Computed values

According to HSE06 (partly with r²SCAN force constants) + T-matrix and Boltzmann transport, Hf_In in rhombohedral GaInZnO4 (space group R3m, #160) (ordered cell, q = +1, no phonon-electron scattering, isotropic average) (remark: the same calculation in r2SCAN missed its lab check on dopants that give free carriers; the defect's scattering is probably a little low; the real, disordered material conducts heat much less well) has a lattice thermal conductivity at 300 K (1e17 defects/cm³) of 25.4 W/(m K), a lattice thermal conductivity at 300 K (1e18 defects/cm³) of 25.4 W/(m K), a lattice thermal conductivity at 300 K (1e19 defects/cm³) of 25.0 W/(m K), a lattice thermal conductivity at 300 K (1e20 defects/cm³) of 22.8 W/(m K) and a lattice thermal conductivity at 300 K (1e21 defects/cm³) of 15.7 W/(m K).